r²SCAN+rVV10 gives the band of the symmetric B-H stretch of BH3 bonded to Si (one mode per cell) at the reacting site after the step B2H6(g) → BH3* + BH3(g) (at an adatom and the nearest rest atom (bare Si and bare Si)) on clean Si(111)-2×2 with adatoms (1.5 nm² cell) (remark: the product may have lower forms) a harm. freq. of 2378 cm^-1, an anharmonic vibrational frequency in the Morse approximation of 2271 cm^-1 and a harmonic frequency of the deuterated isotopologue (D replacing H) of 1695 cm^-1. r²SCAN+rVV10 gives the band of the symmetric C-H stretch of CH3 bonded to C (2 modes per cell) at the reacting site after the step O-H* + Hf(MeCp)2Me(OMe) → O-Hf(MeCp)2(OMe)* + CH4 on OH-terminated α-cristobalite SiO$_2$(101) with 4.9 single Si-OH groups per nm² (1.6 nm² cell) (remark: such values missed their lab check in r2SCAN+rVV10; the product may have lower forms) an intensity-weighted average harmonic wavenumber of 3023 cm^-1, an anharmonic vibrational frequency in the Morse approximation of 2897 cm^-1 and a harmonic frequency of the deuterated isotopologue (D replacing H) of 2176 cm^-1.